DFT (r2SCAN) run on VFe2Ir5 (space group No. 42) finished: DOS at E_F with SOC = 0.70 per eV per atom, spin-orbit-corrected cohesive energy E_coh = 6.00 eV per atom